Simulation summary

compound, space group, system, functional, remark, result
"monoclinic (P21/c) Hf0.5Zr0.5O2 with Y on 12.5% of the cation sites, Ge on 6.25% of the cation sites and compensating vacancies on 3.12% of the O sites", -, "stress-free, one quasi-random Hf13Zr13Y4Ge2O62 cell", DFT (r2SCAN), -, mean static k value at fixed strain 18.2; lowest principal static dielectric constant at constant strain 15.7; intermediate principal value of the clamped static dielectric tensor 18.8; greatest principal value of the static relative permittivity tensor at zero strain change 20.2
gas-phase dissociative ionization e⁻ + SbH2(NMe2) → SbH(NMe2)⁺ + H + 2 e⁻, -, -, r2SCAN-D4//ωB97X-D3(BJ), not checked against measurements, thermodynamic threshold energy at 0 K 9.31 eV
Al in place of one Co atom 0.2 Å below the Al/Co-terminated CoAl(110) surface, -, -, BEEF-vdW on rescaled rev-vdW-DF2 geometries, the same calculation in rev-vdW-DF2 missed its lab check on pure metals, incorporation energy of Al in place of Co with respect to crystalline Al and ferromagnetic crystalline Co 0.01 eV; segregation energy E_seg with respect to the same type of site at a depth of 4.1 Å (negative if this site is favoured) -1.70 eV
low-density amorphous InGaZnO₄ (4.75 g/cm³), -, "O atom (neighbours Ga at 1.96 Å (which has 4 O), Ga at 1.97 Å (4 O), Zn at 2.07 Å (3 O), Zn at 2.07 Å (4 O); 1.94 Å from the defect) at an O vacancy holding one H (charge +1; as H on metal; the missing O was bonded to 1 In, 1 Ga and 1 Zn; nearest metals Zn at 1.8 Å, Ga at 2.2 Å, In at 2.2 Å, Ga at 3.2 Å and Zn at 3.7 Å)", DFT (r2SCAN), "not checked against measurements; a learned potential made the glass; without the cell's charged background, about 0.2 eV higher per unit of positive charge; with the core hole its sign may differ", "O 1s binding energy shift in the initial-state approximation, relative to the O mean in the pristine film 1.01 eV; initial-state O 1s core-level shift (CLS) from the same atom's binding energy in the pristine structure 0.94 eV"
TaF₅(ads) on clean Co(0001), -, "non-dissociative adsorption, θ = 1.19 nm⁻²", r2SCAN+rVV10, "this method missed its lab check; counts from the monomer, though the vapour can be largely dimers", adsorption energy E_ads (negative = exothermic) -0.97 eV
monoclinic HfO2, P21/c, "Mo on Hf's site, net spin 1 μB at charge +1 and 2 μB at charge 0", DD-r2SCAN, such values missed their lab check, emission linewidth at 0 K for electron capture by the +1 charge state 0.58 eV
titanium nitride (TiN), -, palladium atom occupying a titanium lattice site (Pd_Ti), DFT (r2SCAN), not checked against measurements, "V_rel 5.1 Å^3; lowest (most negative or least positive) strain derivative of the formation energy among defect orientations, (001) biaxial tension -163 meV/%; upper bound over defect orientations of the formation energy change per unit tensile biaxial strain in the (001) plane -117 meV/%; strain derivative of the defect formation energy for uniaxial stress along [100] (tensile strain positive), minimum over defect orientations -86 meV/%; dE_f/dε for uniaxial stress ∥ [100] (ε > 0 in tension, max. over orientations) -48 meV/%"
niobium (Nb), No. 229, "self-supporting film (orientation (100), thickness 1.83 nm), 11 monolayers, 300 K, transport along [011]", DFT (r2SCAN), not checked against measurements, Sharvin conductance per width GSh/W at a Fermi-level offset of -0.2 eV 33.0 G₀/nm; Sharvin conductance per width GSh/W at a Fermi-level offset of -0.1 eV 30.8 G₀/nm; Sharvin conductance per width GSh/W at a Fermi-level offset of +0.1 eV 23.3 G₀/nm; Sharvin conductance per width GSh/W at a Fermi-level offset of +0.2 eV 20.5 G₀/nm
diamond cubic Si, Fd-3m, "vacancy of Si next to interstitial O, charge -1, spin 1/2, about C2v symmetry, nucleus: O with 2 Si at 1.68 Å, part of the defect, 3.05 Å from the atom with the most spin", PBEsol on HSE06 geometries, -, isotropic ¹⁷O hyperfine constant A_iso 4.90 MHz; A_dip(¹⁷O) (A∥ = A_iso + 2A_dip) -0.33 MHz; ¹⁷O quadrupolar coupling constant CQ -6.21 MHz; integrated spin magnetization in the atom's Voronoi volume 0.017 electrons
4H-silicon carbide, -, "tantalum atom occupying a silicon lattice site (Ta_Si), k configuration on the Si sublattice, M(q = +1) = 0 μ_B, M(q = 0) = 1 μ_B", DD-r2SCAN, -, configuration-coordinate difference ΔQ between the q = +1 and q = 0 equilibrium geometries 1.57 amu^½ Å; maximum ionic displacement between the +1 and 0 charge states 0.10 Å
interstitial H near the interface of nitrided SiO2 on 4H-SiC(11-20), -, "3.8 Å into the 4H-SiC from interface 2, bonded to 1 C + 1 Si at charge +1, bonded to 3 Si at charge -1, Fermi level at the VBM of 4H-SiC, against H2 molecules", HISS, one site in one model; not checked against measurements, formation energy (q = +1) 0.31 eV; formation energy (q = 0) 3.17 eV; formation energy (q = -1) 4.63 eV
gold (Au), -, -, r2SCAN + spin-orbit coupling + Boltzmann transport, -, "λ_mfp at 295 K, from ρλ/ρe-ph 26.1 nm; current-weighted electron MFP at 295 K 27.0 nm"
Pt at the coincidence boundary between Mo (001) and TiN (001), -, "area per solute 0.79 nm², supercell with 8:9 surface cells, rotation angle 45°, in-plane strains in TiN of -0.7% and -0.7%", DFT (PBEsol), "the same calculation in r2SCAN missed its lab check; an idealized interface, with no sites tried inside the TiN", "solute-induced change in the work of separation per solute atom in the Rice-Wang model, solute on the Mo side after fracture (negative = embrittling) 0.89 eV"
amorphous SiO2 with 4.1 OH per nm², -, "reaction [C5H9O2]* + Ru(tmm)(CO)3 → [C5H9O2]Ru(tmm)(CO)2* + CO (Ru(tmm)(CO)3 = tricarbonyl(trimethylenemethane)ruthenium) at a full inhibitor layer of pivalic acid (bound by tBuCOOH + OH* → C5H9O2* + H2O; 2.8 per nm²), 1.45 nm² cell, gas at 10 Pa", transition-state theory on HSE06-D3(BJ)//r2SCAN+rVV10, not checked against measurements; an unconfirmed saddle; one patch of a glass that a learned potential made; the slab has a lower form; with estimated vibrations, "log10 of the net turnover frequency in s⁻¹ at 150 °C, neglecting competing reactions -20.2; log10 of the net turnover frequency in s⁻¹ at 250 °C, neglecting competing reactions -16.7; log10 of the net turnover frequency in s⁻¹ at 350 °C, neglecting competing reactions -14.3"
amorphous Si3N4 with 4.3 NH2 and 4.3 NH per nm², -, "reaction N-H* + Ru(tmm)(CO)3 → N-Ru(CO)3(tmm·H)* (Ru(tmm)(CO)3 = tricarbonyl(trimethylenemethane)ruthenium) at a full inhibitor layer of methanesulfonic acid (bound by MeSO3H + NH2* → CH3SO3* + NH3; 3.4 per nm²), 1.16 nm² cell", rev-vdW-DF2//r2SCAN+rVV10, not checked against measurements; its edge-sharing tetrahedra may be unusually reactive; one patch of a glass that a learned potential made; the slab has a lower form, "ΔE, separated reactants → adsorbed products 1.10 eV"
a vacancy of O at the 180° domain wall on (010) in polar orthorhombic (Pca21) ZrO2, -, "with the tetragonal pattern reversed and the polar layers in register, which is locally Pbca, charge +2, defect at (0.25, 0.75, 0.25) of the non-polar parent's cell, 3-fold O site, one defect per 54 Å² of wall", PBEsol on r2SCAN+rVV10 geometries, "not checked against measurements; uncorrected for its images' field, which can attract the wall", Eb to the domain wall (positive if attractive) -0.001 eV; energy difference between the two domains (absolute value) 0.001 eV
amorphous In-Ga-Zn oxide (In:Ga:Zn = 10:1:1), -, "In atom (bonded to 5 O at 2.08 to 2.20 Å), defect-free, quenched sample 2", HSE06 on r2SCAN geometries, "such values missed their lab check, which had only other elements; a learned potential made the glass", ¹¹⁵In C_Q 182 MHz
interstitial O in amorphous In-Ga-O with an In/Ga atomic ratio of 1/5, -, "where, in charge state 0, a peroxide bond joins an O lying 1.95 and 1.98 Å from two Ga atoms to an O lying 1.92 Å from Ga and 2.58 Å from In", hybrid DFT (HSE06), "a learned potential made the glass; not checked against measurements, and a related check on crystals missed; a single hole may be bound too weakly; one site in one model", effective correlation energy U_eff -0.36 eV
cubic indium oxide, -, "fluorine in an interstitial position next to fluorine in an interstitial position (Fᵢ–Fᵢ), charge -1, spin 1/2, about C1 symmetry, nucleus: In with 6 O at 2.07 to 2.21 Å, 2.13 Å from the atom with the most spin", r2SCAN on HSE06 geometries, -, ¹¹⁵In nuclear quadrupole coupling constant 169 MHz; integrated spin magnetization in the atom's Voronoi volume -0.006 electrons
reaction Rh(EtCp)(chd)* + H* → Rh(chd)* + EtCpH* on Rh(111), -, "EtCpH: 1-ethylcyclopentadiene, chd: 1,3-cyclohexadiene", RPBE//rev-vdW-DF2, this method puts whole depositions too far uphill, "energy change of the surface reaction, each species adsorbed on its own -1.10 eV"
amorphous In-Zn-O with In:Zn = 1:2, -, "O atom (bonded to 2 In and 2 Zn; 2.69 Å from the defect) at an O vacancy holding two H (charge 0; as two H on metals; the missing O was bonded to 4 In; nearest metals In at 2.3 Å, In at 2.6 Å, In at 2.6 Å, In at 2.8 Å and Zn at 3.0 Å)", HSE06 on r2SCAN geometries, such values missed their lab check; a learned potential made the glass, electric quadrupole coupling constant C_Q of the O-17 nucleus 3.72 MHz
La₂Rh₂In, No. 127, r2SCAN-optimized geometry, r2SCAN + Boltzmann transport with a constant mean free path, this method missed its lab check, Hall carrier density at 295 K from the absolute value of the average Hall coefficient 1.57 ×10²² cm⁻³; ratio of Hall mobility to mean free path (in nm) at 295 K 1.66 cm²/(V s)
the gas-phase abstraction TaF5 + H → TaF4 + HF, -, -, ωB97M-V//ωB97X-D3(BJ), this method missed its lab check on activation energies; strong spin-orbit coupling is left out, 298 K activation enthalpy for the doublet channel measured from the separated-reactant asymptote 71.2 kJ mol⁻¹
"CH₃CCHC–NiSi(010) adsorption system (nickel/silicon surface termination, Miller indices in the b < a < c setting)", -, -, r2SCAN+rVV10//rev-vdW-DF2, the same calculation in rev-vdW-DF2 missed its lab check, formation energy relative to CH₄(g) and H₂(g) 3.82 eV